Simulation summary

a-SiO2 with a free-OH surface coverage of 1.4 groups/nm², etch step (*O)2Si(OH)2 + H2O(g) → (*O)Si(OH)3 + *OH (H2O breaking the Si-O back bond; once the site has reacted with 1 H2O), at the silicon atom originally bound to oxygen at 1.61, 1.63, 1.63 and 1.64 Å, with the 1.61 Å bond being cleaved, 1.45 nm² slab model by rev-vdW-DF2//r2SCAN+rVV10 (remark: r2SCAN+rVV10 missed its lab check on barriers; one patch of a glass that a learned potential made; one site of one small amorphous model; the surface is metastable, as it has a lower form) -> activation barrier (from the adsorbed state) 1.52 eV, transition-state energy (relative to the separated reactants) 0.83 eV, reverse barrier 1.22 eV